DFT results

α-cristobalite SiO2(101) with 4.9 single silanols per nm², after adding 2.5 HF per nm², one impact of a neutral 50 eV Ar atom, incident along the normal, aimed at a point 0.1 Å from the highest Si atom, on a line that passes 0.65 Å from F 0.4 Å above the top and 0.10 Å from Si 1.1 Å below the top, slab at 0 K by r2SCAN+rVV10 on r2SCAN geometries (remark: not checked against measurements; a longer run might end differently; an atom too slow to escape was removed all the same; one trajectory, not a mean) → E(relaxed slab) + E(departed species at rest) − E(initial slab) − E(free projectile) 5.08 eV